DFT results

titanium niobium germanide TiNb<sub>2</sub>Ge<sub>6</sub> (C222, no. 21), (001) surface, 6.8 Å film
functional: DFT (r2SCAN)
work function: 4.22 eV

ZrTi2Se6 (C2/m), sheet, 1 layer
functional: rVV10
work function: 5.44 eV

TaPd (P4/mmm), (101) surface, 11.5 Å film
functional: WC
work function: 4.63 eV

intermetallic FeCoZn (I4mm, no. 107), (100) surface, 11.4 Å film
functional: DFT (PBEsol)
work function: 4.02 eV

LaYNiCu (Amm2), (110) surface, 8.5 Å film
functional: DFT-LDA
work function: 2.68 eV

intermetallic Ir<sub>2</sub>Pt (P-3m1, no. 164), (0001) surface, 6.7 Å film
functional: rev-vdW-DF2
work function: 5.75 eV

intermetallic Sr<sub>2</sub>CaMg<sub>3</sub>, (110)-cut slab, about 9 Å thick (on the ordered crystal's own axes), with Y for the outermost Ca
functional: DFT (PBEsol)
work function: 3.10 eV

intermetallic FeIr<sub>2</sub> (P-3m1, no. 164), (11-20) surface, 6.7 Å film
functional: DFT (PBEsol)
work function: 4.71 eV